First-principles data

Br-adsorbed Ru(0001) (θ = 5.3 Br/nm², initially adsorbate-free surface), removal of one surface atom as RuBr3(g), 0.76 nm² supercell by r²SCAN+rVV10 (remark: not checked against measurements; an upper bound) -> energy required for removal at the least strongly held site found, any ligands being taken from the surface 10.39 eV
cubic Ir (space group Fm-3m), freestanding (110) thin film (t = 1.77 nm), d = 13 ML, current parallel to [001], T = 300 K by PBEsol on rescaled r²SCAN geometries (remark: not checked against measurements) -> ballistic conductance per width G/W at -0.2 eV relative to the Fermi level 28.7 G₀/nm, ballistic conductance per width G/W at -0.1 eV relative to the Fermi level 27.6 G₀/nm, ballistic conductance per width G/W at +0.1 eV relative to the Fermi level 29.2 G₀/nm, ballistic conductance per width G/W at +0.2 eV relative to the Fermi level 29.4 G₀/nm
a-InGaZnO (In:Ga:Zn = 2:2:1), O atom (bonded to 3 Ga; 3.59 Å from the defect) at interstitial H (charge -1; as a hydroxyl; nearest metals Zn at 2.3 Å, Ga at 2.4 Å, Ga at 2.4 Å, In at 2.8 Å and In at 2.9 Å) by DFT (r2SCAN) (remark: such values missed their lab check; a learned potential made the glass; it may ionize in a larger cell; metals trap two of the electrons, and in HSE06 such forms are almost never as stable as charge +1) -> C_Q (e²qQ/h) of ¹⁷O 5.32 MHz, η (EFG) 0.40
WSi2 (space group I4/mmm) by RPBE on rescaled r²SCAN geometries -> bulk electronic density of states at EF 0.0739 states/(eV atom)